According to DFT (PBEsol), NiAs-type magnesia (P63/mmc) has a highest zone-centre vibration of the computed cell of 623.8 cm⁻¹.